DFT results

compound  symmetry  system  theory  remark  surface energy [J/m^2]
AgInO<sub>8</sub>Se<sub>2</sub>  C2/m, #12  (001) surface plane  r2SCAN  may be polar  0.86